Simulation summary

| Formula | Case | Functional | Remark | Thermochemical threshold energy at 0 K [eV] |
|---|---|---|---|---|
| gas-phase dissociative ionization e⁻ + AlMe(OH2) → AlMe + H2O⁺ + 2 e⁻ | - | CCSD(T)//ωB97X-D3(BJ) | not checked against measurements | 12.82 |
| the gas-phase dissociative electron attachment e⁻ + Zr(MeCp)Me(OMe) → ZrMe(OMe)⁻ + MeCp | - | r2SCAN-D4//ωB97X-D3(BJ) | not checked against measurements | 3.87 |
| process PS(g) + e⁻ → P(g) + S⁺(g) + 2e⁻ | - | PBE0-D3(BJ)//ωB97X-D3(BJ) | not checked against measurements | 14.89 |
| the gas-phase dissociative ionization e⁻ + CF3C≡CH → CF3CC⁺ (rearranged) + H + 2 e⁻ | parent molecule: 3,3,3-trifluoropropyne | r2SCAN-D4//ωB97X-D3(BJ) | - | 15.70 |
| gas-phase dissociative electron attachment e⁻ + InMe2(PH3) → InMe(PH3) + CH3⁻ | - | r2SCAN-D4//ωB97X-D3(BJ) | not checked against measurements | 1.31 |
| polar dissociation of an isolated CoHF molecule to CoH⁺ and F⁻ by electron impact | - | r2SCAN-D4//ωB97X-D3(BJ) | not checked against measurements | 9.83 |
| the gas-phase dissociative electron attachment e⁻ + AlMe2Et → AlMeEt⁻ + CH3 | - | PBE0-D3(BJ)//ωB97X-D3(BJ) | not checked against measurements | 2.54 |
| gas-phase dissociative ionization e⁻ + TeMe(vinyl) → TeMe + C2H3⁺ + 2 e⁻ | - | CCSD(T)//ωB97X-D3(BJ) | not checked against measurements | 11.24 |
| polar dissociation of an isolated RuI(CO)₃ molecule to Ru(CO)₃⁺ and I⁻ by electron impact | - | PBE0-D3(BJ)//ωB97X-D3(BJ) | not checked against measurements | 7.07 |
| the gas-phase dissociative ionization e⁻ + MoO2Cl2(SMe2) → MoO2Cl2⁺ + Me2S + 2 e⁻ | - | PBE0-D3(BJ)//ωB97X-D3(BJ) | not checked against measurements | 12.10 |
| ionizing electron–ZrF₂(OH) collision producing ZrF₂ + OH⁺ + 2e in the gas phase | - | CCSD(T)//ωB97X-D3(BJ) | not checked against measurements; a ground state's spin is unsure | 18.75 |
| the gas-phase ion-pair formation e⁻ + Ta(SH)3 → Ta(SH)2⁺ (rearranged) + SH⁻ + e⁻ | - | CCSD(T)//ωB97X-D3(BJ) | not checked against measurements; a ground state's spin is unsure; the neutral has a lower form | 7.70 |
| the gas-phase dissociative electron attachment e⁻ + MoOF → MoO + F⁻ | - | r2SCAN-D4//ωB97X-D3(BJ) | not checked against measurements | 2.71 |
| the gas-phase dissociative electron attachment e⁻ + MoOCl(NMe2) → MoO(NMe2)⁻ + Cl | - | r2SCAN-D4//ωB97X-D3(BJ) | not checked against measurements; a ground state's spin is unsure | 3.88 |
| gas-phase ion-pair formation e⁻ + GeMe3(OSiMe3) → GeMe3⁺ + OSiMe3⁻ + e⁻ | - | B2GP-PLYP-D3(BJ)//ωB97X-D3(BJ) | not checked against measurements | 8.20 |
| the gas-phase ion-pair formation e⁻ + MoO2Cl2(NHMe2) → MoO2Cl(NHMe2)⁺ + Cl⁻ + e⁻ | - | PBE0-D3(BJ)//ωB97X-D3(BJ) | not checked against measurements | 6.97 |